Simulation summary

Q: What does PBEsol+D3 give for Zn4GeSiO8 (I-4) (remark: doubtful: it includes the strain energy of another functional's geometry)?
A: The formation energy from the elements is -1.85 eV per atom.

Task: estimate the PBE result for InYN2 (P4/mmm) (-2% uniaxial deformation along [110]).
Answer: energy relative to the unstrained structure 4.382 meV atom⁻¹ and applied uniaxial stress (σ > 0 for tension) -4.985 GPa

Task: estimate the PBEsol result for EuGe2-type calcium disilicide (under biaxial strain of -2.25% in the (11-20) plane) (remark: doubtful).
Answer: energy relative to the unstrained structure 8.228 meV atom⁻¹

Task: estimate the r2SCAN+rVV10 result for AlB5P6 (Amm2).
Answer: average DOS within approximately ±0.4 eV of the Fermi level 0.037 states/eV per atom

Task: estimate the PBEsol result for Mo4SeTe7 (P3m1) (+1% uniaxial strain along [1-100]).
Answer: mh* (harmonic average over directions) 1.438 m0

Task: estimate the PET-OMat-S (machine-learned potential) result for W2NbTaO8 (Cmm2) (+2% equibiaxial strain in (010), other strain components zero) (remark: doubtful: it relaxed to a cell whose proportions differ from the given one's by over 8%).
Answer: energy relative to the unstrained structure 15.77 meV atom⁻¹ and half-trace of the in-plane stress tensor (compression negative) 9.488 GPa

Task: estimate the PBE result for Cr5Se8 (P-3m1) (external pressure of 2 GPa).
Answer: lattice parameter a 7.215 Å, unit cell dimension c 5.589 Å, ρ 5.877 g cm⁻³, mean nearest-neighbour distance 2.500 Å and avg. 1NN shell distance (Se site) 2.509 Å

Q: What does vdW-DF-C09 give for CoFe7 (Pmmm) (remark: doubtful)?
A: The calculated Eg is 0.00 eV.

Task: estimate the PBE result for PbGeSSe (R3m).
Answer: lowest optical phonon frequency at Γ (imaginary shown as negative) 41.40 cm^-1

Q: What does PET-OMAD-S+D3(BJ) (machine-learned potential) give for InGa3Se2S2 (P3m1)?
A: The formation energy from the elements is -0.57 eV per atom.

Q: What does PBE give for Pb6OS5 (C2/m)?
A: The atomic volume is 25.4 Å^3/atom.

Q: What does PBE give for Mg6S5Se (P3m1)?
A: The formation energy from the elements is -1.40 eV per atom.

Q: What does PBEsol give for titanium orthosilicate (C2) (remark: doubtful)?
A: The mh* (harmonic average over directions) is 1.681 m0.

Task: estimate the MACE-MPA-0 (machine-learned potential) result for CuInIr4O8 (F-43m).
Answer: modulus of rigidity (Hill average) 12.33 GPa, Young's modulus E in the Hill approximation 35.87 GPa, elastic stiffness coefficient c11 154.2 GPa, elastic stiffness coefficient c12 122.8 GPa, elastic stiffness coefficient c44 10.48 GPa and VRH Poisson's ratio 0.455

Task: estimate the PBE0 result for V2BiTaO10 (Pm) (external pressure of 6 GPa).
Answer: calculated Eg 1.95 eV

Q: What does GLLB-SC give for a two-dimensional crystal of SnHf2S6?
A: The me* is 0.45 m0.